Simulation summary

compound & symmetry & method & result & measured \\
\hline
barium bromoiodide (BaIBr) & Pnma & r2SCAN+rVV10 & change of the mean refractive index with pressure 22.36 10⁻³ per GPa; largest stress-optic coefficient 9.58 per TPa; largest acousto-optic figure of merit for longitudinal sound 16.45 10⁻¹⁵ s³/kg; largest Brillouin figure n⁷p²/ρv 274 10⁻⁹ m² s/kg & - \\
K$_{2}$BeZnAs$_{2}$ & Pmmn & an optimally tuned hybrid with spin-orbit coupling & calculated band gap 1.9 eV & - \\
K$_{2}$ZnO$_{2}$ & Ibam & HSE06 & calculated least direct gap 3.62 eV; density 3.44 g/cm³; energy above competing phases -16 meV/atom & density 3.45 g/cm³ (single crystal, X-ray density) \\
Li$_{15}$Cu$_{8}$Sn$_{6}$ & R$\bar{3}$m & r2SCAN & magnetic moment 0.0 μB per atom & - \\
BaPb2Sb & P4/mmm & r2SCAN+rVV10 & width of the hyperbolic range of photon energy 0.00 eV; chroma C* 3; lightness L* 88; redness a* -1; yellowness b* 2; least plasma energy over polarisations 5.17 eV & - \\
MgInCl3 & Pm-3m & r2SCAN+rVV10 with independent particles and G0W0's gap, at long wavelengths & long-wave birefringence by independent particles 0.000; long-wave refractive index by independent particles 1.87 & - \\
PbReO$_{4}$I & P3m1 & r2SCAN+rVV10 & magnetic moment 0.0 μB per atom & - \\
ZrGeTe$_{3}$Se & Pnma & r2SCAN+rVV10 & density-of-states mass of the electrons 1.87 mₑ; electron mass in the lightest direction 0.38 mₑ; electron mass in the heaviest direction 2.97 mₑ; electrons' distance to the next band at their edge 0.00 eV; density-of-states mass of the holes 0.47 mₑ; hole mass in the lightest direction 0.33 mₑ & - \\